| formula | system | theory | remark | ω_min of the three F vibrational modes in the frozen-host approximation [cm^-1] | vibrational wavenumber of F in the frozen host (intermediate of three modes) [cm^-1] | highest of the three F vibrational frequencies with host atoms fixed [cm^-1] |
|---|---|---|---|---|---|---|
| single F atom inserted into amorphous Ta4N | in one cell, at the highest saddle of the easiest endless path, with nearby atoms Ta 2.11, Ta 2.15, Ta 2.25, Ta 2.34 Å away | r2SCAN | a learned potential made the glass; no mode is imaginary here, as the unstable one also moves the host | 169 | 297 | 439 |
| an extra F atom in amorphous Ti42C17N41 | in one cell, at the highest saddle of the easiest endless path, with nearby atoms Ti 2.05, Ti 2.13, Ti 2.28, Ti 2.36 Å away | r2SCAN | a learned potential made the glass; no mode is imaginary here, as the unstable one also moves the host | 163 | 395 | 423 |